Simulation summary

At the PBEsol on r2SCAN+rVV10 geometries level, a Pca2_1 HfO₂ (001) slab in vacuum (6 cation layers) (polar c axis, 1×2 cell, 2 OH⁻ on the P+ face, 2 H⁺ on the P− face and 1 Ti_Hf per 52 Å², Ti in the P+ surface cation layer) (remark: the same calculation in r2SCAN+rVV10 missed its lab check) shows a segregation energy ΔE_seg with respect to the slab's middle layers (negative values favour segregation) of -0.931 eV per Ti.